Compound; Symmetry; Case; Theory; Remark; ΔE_sub [eV]
triclinic InGa6Sb7; P1, No. 1; gallium-site cadmium (site 1 of 3), substituted fraction x = 1/12; HSE06 hybrid DFT; doubtful: the cell isn't fully relaxed; 0.75
tetragonal RuRhNi2Al4; P4/mmm, No. 123; ruthenium-site copper, substituted fraction x = 1/4; HSE06 hybrid DFT; doubtful: it includes the strain energy of another functional's geometry; 1.45
TiRhZn; P-3m1; Nb substituting for Ti, 1 in 12; r2SCAN meta-GGA; -; 0.99
Mo2GaC MAX phase; P63/mmc, No. 194; carbon-site selenium, substituted fraction x = 1/8; r²SCAN+D3(BJ)-ATM; -; 2.55